Calculated properties

According to AM05, 3C-SiC (space group F-43m) (+2% biaxial strain in the (111) plane) has a m_e* of 0.29 mₑ. In the lab, unstrained SiC (zincblende, F-43m) shows an electron mass of 0.31 m_e.

According to DFT (PBEsol), Ag3 Br1 I2 (space group Imm2) has a m_e* of 0.16 mₑ.

At the r2SCAN meta-GGA level, C3 Si2 (space group C2/m) shows a m_e* of 0.56 mₑ.

At the HSE06+D3(BJ) level, C20H10N4O2 (space group P-1) shows a m_e* of 1.99 mₑ.

According to r²SCAN+D3(BJ)-ATM+SOC, xenon (Xe) (space group P6_3/mmc) (at 3 GPa) has a m_e* of 0.32 mₑ.

According to MGGAC, Ag2 Cd1 S2 Se2 Si1 (space group C2) has a m_e* of 0.22 mₑ.

According to DFT-LDA, Ag2 Bi1 O4 Sb1 (space group C2) (on the lattice of K2BiSbO4) has a m_e* of 0.83 mₑ.

At the r2SCAN meta-GGA level, Li1 O6 Os1 P2 (space group R3m) shows a m_e* of 1.92 mₑ.